Calculated properties

PET-OMAD-S (machine-learned potential) predicts that Al3PSb2 (I-4m2) (-4.5% biaxial strain in the (001) plane, other dimensions held) has an E_strain of 48.49 meV per atom and a mean in-plane stress σ∥ (positive = tensile) of -7.324 GPa.
PET-OMat-S (machine-learned potential) predicts that MoRu2RhAl2 intermetallic (P4mm) has a single-crystal elastic constant C44 of 133.7 GPa, a Poisson's ratio (Voigt–Reuss–Hill average) of 0.301, a longitudinal sound velocity vl (polycrystalline) of 6.216 km s⁻¹, a transverse sound velocity vt of the polycrystalline aggregate of 3.314 km s⁻¹ and a Debye temperature ΘD from the average sound velocity of 457.7 K.
MACE-MPA-0 (machine-learned potential) predicts that ZrTa2SiC2 (P6_3mc) has a lowest Γ-point phonon frequency excluding acoustic modes (imaginary reported as negative) of 54.99 cm^-1.
PET-OMAD-S (machine-learned potential) predicts that lutetium carbide (Lu5C) (R-3m) has a lowest Γ-point phonon frequency excluding acoustic modes (imaginary reported as negative) of 25.80 cm^-1.
r²SCAN gives calcium palladium bismuth oxide (CaPdBi2O6) (R3) an effective mass of electrons of 0.98 m0.
PBEsol+DMFT predicts that Ru3Mo3Al2 intermetallic (R32) has a largest paramagnetic-state d-shell local moment at long times of 0.115 μB, a largest unscreened (instantaneous) d-shell local moment of 1.759 μB and a quasiparticle mass renormalisation of 1.147.
r²SCAN gives InGaMgO4 (Imma) an atomic volume of 11.6 Å³/atom.
SCAN gives WMoRh2 (P4/mmm) a formation enthalpy of -0.20 eV/atom.
OFR2 predicts that Be5Zn intermetallic (F-43m) has an average DOS within approximately ±0.2 eV of the Fermi level of 0.114 states/eV per atom.
r2SCAN+rVV10 gives Ti2MoS5Se (P3m1) an average DOS within approximately ±0.2 eV of the Fermi level of 0.269 states/eV per atom.
SevenNet-0 (machine-learned potential) predicts that Cd2Fe3Si (R-3m) (+2.4% biaxial strain in the (0001) plane, other dimensions held) has a lowest Γ-point phonon frequency excluding acoustic modes (imaginary reported as negative) of 68.44 cm^-1.
SCAN+rVV10 gives yttrium rhodium selenide (YRhSe) (F-43m) a formation enthalpy of -1.18 eV/atom.